Computed values

orthorhombic ZrPb (space group Cmcm, No. 63) by DFT (r2SCAN) → V/N 24.4 Å3/atom
triclinic Be31InPTe31 (space group P1, No. 1) by hybrid DFT (HSE06) → V/N 22.4 Å3/atom
triclinic CaLa5Si12ON21 (space group P1, No. 1) by hybrid DFT (HSE06) → V/N 12.5 Å3/atom
cubic Cu3PaSe4 (space group P-43m, No. 215) by r²SCAN+rVV10 → V/N 24.6 Å3/atom
orthorhombic Mg2Zn (space group Ibam, No. 72) by DFT (r2SCAN) → V/N 19.3 Å3/atom
Sr2PdPtO6 (space group P21/m) by r²SCAN+rVV10 → V/N 13.5 Å3/atom
rhombohedral Ba2TeS (space group R-3m, No. 166) by hybrid DFT (HSE06) → V/N 38.0 Å3/atom
hexagonal Ca6NiCu5As6 (space group P-62m, No. 189) by hybrid DFT (HSE06) → V/N 20.0 Å3/atom
ScTi2VO6 (space group R-3) by DFT (r2SCAN) → V/N 10.7 Å3/atom
PrCuGeH (space group P-3m1) by DFT (r2SCAN) → V/N 16.3 Å3/atom
orthorhombic WMoB (space group Fmmm, No. 69) by DFT (r2SCAN) → V/N 12.2 Å3/atom
K2NaSr2GaAs2Te2 (space group Ibam) by DFT (r2SCAN) → V/N 32.3 Å3/atom
trigonal Hf21C15Bi12O (space group P31m, No. 157), spin polarisation off by DFT (r2SCAN) → V/N 18.4 Å3/atom
SnTa4Nb4O21 (space group P2/c) by DFT (r2SCAN) → V/N 12.3 Å3/atom
scheelite-type sodium bismuth tungstate (space group I-4, No. 82) by DFT (r2SCAN) → V/N 13.2 Å3/atom
orthorhombic AgPdO3 (space group Cmmm, No. 65) by r²SCANh → V/N 11.6 Å3/atom